First-principles data

niobium(IV) fluoride (NbF4) (space group I4/mmm) by optPBE-vdW (remark: doubtful: the average over energy may be far from the value at the Fermi level itself, and can even change the other way) → density of states within about 0.2 eV of the Fermi level 0.655 states/eV per atom
HfMnIrRh (space group F-43m), (110) surface, 6.6 Å film by HSE06 → density of states within about 0.2 eV of the Fermi level 0.311 states/eV per atom, largest spin moment on one atom 4.444 μB
TaIr2 (space group I41/amd), (101) slab, 7.7 Å thick layer by HSE03 → density of states within about 0.2 eV of the Fermi level 0.550 states/eV per atom
CaPdPtGe2 (space group I-4m2), (100) slab, 4.3 Å thick layer by r²SCAN → density of states within about 0.2 eV of the Fermi level 0.625 states/eV per atom
SrMg5In2 (space group Immm), (010) slab, 8.7 Å thick layer by r2SCAN+D3(BJ) (remark: doubtful) → density of states within about 0.2 eV of the Fermi level 0.497 states/eV per atom
Sc4PdCu2Ga (space group R-3m), (10-10) surface, 6.6 Å film by PBEsol → density of states within about 0.2 eV of the Fermi level 0.775 states/eV per atom
ordered MgIn0.8Al0.2 (space group P4/mmm), (110) slab, 8.9 Å thick layer by optB88-vdW → density of states within about 0.2 eV of the Fermi level 0.435 states/eV per atom
ordered Mg0.5Cd0.5S0.5Se0.5 (space group P4/mmm), (110) slab, 16.3 Å thick layer by LDA → density of states within about 0.2 eV of the Fermi level 0.118 states/eV per atom
LaSc5Zn4, (101) slab, thickness ≈ 10 Å, indices referred to the ordered cell, Hf substituted for the outermost Sc by vdW-DF2 → density of states within about 0.2 eV of the Fermi level 1.423 states/eV per atom
Pt2NiCu5 (space group R3m), (11-20) slab, 3.9 Å thick layer by optB88-vdW → density of states within about 0.2 eV of the Fermi level 0.910 states/eV per atom, spin polarisation near the Fermi level -35.21 %, largest spin moment on one atom 0.773 μB
CaRhSn2, (001) slab, ≈15 Å thick, Sn → Pb substitution at the outermost Sn sites by SCAN+rVV10 → density of states within about 0.2 eV of the Fermi level 0.458 states/eV per atom
Ta3WRu2, (101) slab, ~9 Å thick ({310} of the parent cubic lattice), outermost Ru replaced by Pt by optB88-vdW → density of states within about 0.2 eV of the Fermi level 0.840 states/eV per atom
La5YIn6 (space group Immm), (001) surface, 8.2 Å film by MS-PBEl → density of states within about 0.2 eV of the Fermi level 1.106 states/eV per atom
Ir8Cu (space group I4/mmm) by BLYP → density of states within about 0.2 eV of the Fermi level 1.147 states/eV per atom
ZrTiPd (space group P4/mmm) by HSE06 → density of states within about 0.2 eV of the Fermi level 0.563 states/eV per atom
CuIn2Sb2 (space group P21/c), (001) slab, 5.6 Å thick layer by r²SCAN (remark: doubtful) → density of states within about 0.2 eV of the Fermi level 0.260 states/eV per atom